Simulation summary

tetragonal Ti₂CN (I4₁/amd), diffusion of interstitial iron, an ordered alloy by r2SCAN → Bader charge on Fe at the saddle point 0.29 e, magnetic moment of Fe at the transition state 0 Bohr magnetons, transition-state relaxation volume 15.9 Å^3, shortest Fe-N interatomic distance at the saddle point 1.80 Å, shortest Fe-C interatomic distance at the saddle point 1.81 Å, shortest Fe-Ti interatomic distance at the saddle point 1.85 Å
cubic titanium carbide TiC (Fm3̄m), vacancy-assisted iron migration, on Ti's site, paired with a vacancy of Ti by r2SCAN → net atomic charge of Fe from Bader analysis, lowest-energy state 0.96 e, m_Fe, lowest-energy state 2.45 Bohr magnetons, relaxation volume Ω_rel of the lowest-energy state -4.1 Å^3, shortest Fe-C distance in the lowest-energy state 1.99 Å
tetragonal titanium tantalum nitride TiTaN₂ (I4₁/amd), iron–vacancy pair moving on the nitrogen sublattice, an ordered alloy by r2SCAN → net atomic charge of Fe from Bader analysis, lowest-energy state -1.50 e, m_Fe, lowest-energy state 0 Bohr magnetons, relaxation volume Ω_rel of the lowest-energy state 7.4 Å^3, shortest Fe-Ti distance in the lowest-energy state 2.15 Å, shortest Fe-Ta distance in the lowest-energy state 2.25 Å
cubic zirconium nitride ZrN (Fm3̄m), vacancy-assisted iron migration, on Zr's site, paired with a vacancy of Zr by r2SCAN → net atomic charge of Fe from Bader analysis, lowest-energy state 1.10 e, m_Fe, lowest-energy state 3.26 Bohr magnetons, relaxation volume Ω_rel of the lowest-energy state -6.5 Å^3, shortest Fe-N distance in the lowest-energy state 2.24 Å
Ta (Im-3m), Fe migration by the interstitial mechanism by r2SCAN → Bader charge on Fe at the saddle point -1.18 e, magnetic moment of Fe at the transition state 0 Bohr magnetons, transition-state relaxation volume 16.2 Å^3, shortest Fe-Ta interatomic distance at the saddle point 2.19 Å
hexagonal tungsten carbide WC (P6̄m2), vacancy-assisted iron migration, on C's site, paired with a vacancy of C by r2SCAN → net atomic charge of Fe from Bader analysis, lowest-energy state -0.70 e, m_Fe, lowest-energy state 0 Bohr magnetons, relaxation volume Ω_rel of the lowest-energy state 7.8 Å^3, shortest Fe-C distance in the lowest-energy state 2.05 Å, shortest Fe-W distance in the lowest-energy state 2.18 Å